Crystal; Space group; System; Method; Remark; Result
indium aluminum nitride InAl7N8; No. 8; Ce_In defect, atomically ordered alloy; r2SCAN with HSE06 band edges; "such peaks were too low in GaN; not checked against measurements"; luminescence peak if a centre of charge 0 captures a hole radiatively 2.42 eV
tetragonal barium titanate; No. 99; Pb_Ti defect; r2SCAN with HSE06 band edges; "the perfect host is probably unstable at 0 K; such peaks were too low in GaN"; luminescence peak if a centre of charge -2 captures a hole radiatively 1.65 eV
zinc-blende aluminum phosphide; -; Bi_P defect; r2SCAN with HSE06 band edges + a polaron self-interaction correction; such peaks were too low in GaN; vertical emission energy for radiative electron capture by the +1 state 1.55 eV
magnesium aluminate spinel; -; Ru_Al defect; r2SCAN with HSE06 band edges; such peaks were too low in GaN; vertical emission energy for radiative electron capture by the +1 state 3.22 eV
gallium aluminum antimonide GaAlSb2; No. 115; Fe_i defect, atomically ordered alloy; r2SCAN+rVV10 with HSE06 band edges; "a lower state may be missing; such peaks were too low in GaN"; luminescence peak if a centre of charge 0 captures a hole radiatively 0.64 eV
hexagonal molybdenum ditelluride; -; Fe_Mo defect; r2SCAN+rVV10 with HSE06 band edges; "such peaks were too low in GaN; this method missed its lab check on levels"; luminescence peak if a centre of charge -1 captures a hole radiatively 0.72 eV
stibnite Sb2S3; Pnma; C on S's site, on the 4c site with 3 Sb neighbours at a mean 2.72 Å; r2SCAN+rVV10 with HSE06 band edges; "an unsure finite-size correction; such peaks were too low in GaN"; luminescence peak if a centre of charge +5 captures a hole radiatively 0.45 eV
InAlP2; P-4m2; F on P's site; r2SCAN with HSE06 band edges; such peaks were too low in GaN; vertical emission energy for radiative electron capture by the +2 state 0.88 eV
yttrium aluminum nitride YAl3N4; No. 8; Au_Y defect, atomically ordered alloy; r2SCAN with HSE06 band edges; such peaks were too low in GaN; vertical emission energy for radiative electron capture by the 0 state 1.33 eV
luzonite AlGa3As4; -; Ta_i defect, atomically ordered alloy; r2SCAN with HSE06 band edges; "a lower state may be missing; such peaks were too low in GaN"; luminescence peak if a centre of charge +1 captures a hole radiatively 0.67 eV
hexagonal germanium dioxide; -; vanadium dopant on a Ge site; r2SCAN with HSE06 band edges; "such peaks were too low in GaN; this method missed its lab check on levels"; luminescence peak if a centre of charge 0 captures a hole radiatively 2.67 eV
InAl3P4; P-43m; Zr on In's site, an ordered alloy; r2SCAN with HSE06 band edges + a polaron self-interaction correction; "such peaks were too low in GaN; this method missed its lab check on levels"; luminescence peak if a centre of charge 0 captures a hole radiatively 1.52 eV
zinc-blende CdS; F-43m; Re on Cd's site; r2SCAN with HSE06 band edges; such peaks were too low in GaN; vertical emission energy for radiative electron capture by the +2 state 0.80 eV
2H-MoSe2; P63/mmc; Ag on Mo's site; r2SCAN+rVV10 with HSE06 band edges; "a charge may not be stable; such peaks were too low in GaN"; luminescence peak if a centre of charge -2 captures a hole radiatively 1.00 eV
zinc-blende aluminum antimonide; -; Pd_Al defect; r2SCAN+rVV10 with HSE06 band edges; such peaks were too low in GaN; vertical emission energy for radiative electron capture by the 0 state 0.81 eV
silicon carbodiimide nitride (Si2CN4); No. 41; Y_Si defect; r2SCAN with HSE06 band edges + a polaron self-interaction correction; "such peaks were too low in GaN; this method missed its lab check on levels"; vertical emission energy for radiative electron capture by the 0 state 3.68 eV
HZO (HfZrO4); No. 2; Co_Hf defect, atomically ordered alloy; r2SCAN with HSE06 band edges; "such peaks were too low in GaN; this method missed its lab check on levels"; vertical emission energy for radiative electron capture by the -1 state 2.18 eV
magnesium zinc oxide MgZnO2; No. 26; Rh_Mg defect, atomically ordered alloy; r2SCAN with HSE06 band edges; such peaks were too low in GaN; luminescence peak if a centre of charge 0 captures a hole radiatively 0.94 eV
wurtzite beryllium oxide; -; Re_Be defect; r2SCAN with HSE06 band edges; such peaks were too low in GaN; luminescence peak if a centre of charge 0 captures a hole radiatively 4.16 eV
Aurivillius-phase strontium bismuth tantalate; No. 36; Ag_i defect; r2SCAN with HSE06 band edges; "a lower state may be missing; a charge may not be stable; such peaks were too low in GaN"; vertical emission energy for radiative electron capture by the +2 state 1.39 eV
indium aluminum arsenide InAl3As4; No. 215; Co_Al defect, atomically ordered alloy; r2SCAN with HSE06 band edges; "such peaks were too low in GaN; this method missed its lab check on levels"; vertical emission energy for radiative electron capture by the 0 state 1.40 eV
magnesium zinc selenide MgZnSe2; No. 115; Co_i defect, atomically ordered alloy; r2SCAN+rVV10 with HSE06 band edges; "a lower state may be missing; such peaks were too low in GaN"; vertical emission energy for radiative electron capture by the +2 state 1.35 eV
ferroelectric LiTaO3; R3c; Re on Ta's site; r2SCAN with HSE06 band edges; such peaks were too low in GaN; luminescence peak if a centre of charge +1 captures a hole radiatively 1.98 eV
HfSiO4; I41/amd; Ta on Si's site; r2SCAN with HSE06 band edges; "such peaks were too low in GaN; this method missed its lab check on levels"; luminescence peak if a centre of charge 0 captures a hole radiatively 3.90 eV
Al4Sb3As; No. 215; Zr_Al defect, atomically ordered alloy; r2SCAN+rVV10 with HSE06 band edges + a polaron self-interaction correction; "such peaks were too low in GaN; this method missed its lab check on levels"; luminescence peak if a centre of charge 0 captures a hole radiatively 0.90 eV
scandium aluminum nitride ScAl7N8; No. 8; Ar_i defect, atomically ordered alloy; r2SCAN with HSE06 band edges; "the carriers may be the host's own; a lower state may be missing; a charge may not be stable; not converged with the cell's size; such peaks were too low in GaN"; vertical emission energy for radiative electron capture by the +1 state 2.41 eV
zinc-blende gallium antimonide; No. 216; Br_Sb defect; r2SCAN+rVV10 with HSE06 band edges; "an unsure finite-size correction; such peaks were too low in GaN"; luminescence peak if a centre of charge +1 captures a hole radiatively 0.32 eV
magnesium zinc selenide MgZn7Se8; No. 216; Pd_i defect, atomically ordered alloy; r2SCAN with HSE06 band edges; "a lower state may be missing; such peaks were too low in GaN"; vertical emission energy for radiative electron capture by the +1 state 1.22 eV
A-lanthanum oxide; -; Al_i defect; r2SCAN with HSE06 band edges; "a lower state may be missing; a charge may not be stable; such peaks were too low in GaN"; luminescence peak if a centre of charge 0 captures a hole radiatively 3.80 eV
CdI2-type hafnium disulfide; -; Pb_Hf defect; r2SCAN+rVV10 with HSE06 band edges; "a charge may not be stable; such peaks were too low in GaN"; vertical emission energy for radiative electron capture by the -1 state 0.65 eV